First-principles data

We ran DFT (r2SCAN) on the neutral point defect As_{i} in In2Al3PAs4 (P1) (simulation box of 30 atoms) (remark: doubtful) and found that its net μ_spin per cell is 0.500 μB and its largest atomic spin magnetic moment is 0.098 μB.
We ran DFT (r2SCAN) on In4N2PSb (Amm2) and found that its lattice constant a is 3.846 Å, its cell length b is 8.013 Å and its c is 11.47 Å.
When ordered Ba0.5Ca1.5Ge (Pmc21) is calculated with DFT-PBEsol, the G_H is 18.86 GPa, the Young's modulus E in the Hill approximation is 47.85 GPa, the polycrystalline Poisson's ratio ν (Hill average) is 0.269, the polycrystalline longitudinal sound velocity is 3.991 km/s and the transverse elastic wave velocity in the polycrystal is 2.244 km/s.
When Zr2Sn (I4/mmm) is calculated with DFT-PBEsol, the N(E) within ~0.2 eV of E_F is 0.801 states/eV per atom, the average Fermi velocity is 2.869 10⁵ m/s, the G_H is 46.81 GPa, the Young's modulus E in the Hill approximation is 123.1 GPa, the single-crystal elastic constant C11 is 149.6 GPa and the single-crystal elastic constant C12 is 116.8 GPa.
We ran vdW-DF-cx on a neutral Ni vacancy in Ti2CoNi2Si10 (R-3m) (45-atom cell, from the pure elements) (remark: doubtful: it includes the strain energy of another functional's geometry) and found that its energy of formation is 2.3 eV.
We ran DFT (r2SCAN) on Mn4Fe8CoNi (C2) and found that its mean Co–neighbor distance (12 nearest neighbors) is 2.608 Å and its mean Ni–neighbor distance (12 nearest neighbors) is 2.603 Å.
When the (10-10) Hf3PtAl3Ge2 surface (P-62m) (5.9-Å-thick slab) is calculated with HSE12s, the N(E) within ~0.2 eV of E_F is 0.457 states/eV per atom.
When MgAs2O6 (P-31m) is calculated with DFT (r2SCAN), the lattice constant a is 4.774 Å and the c is 4.532 Å.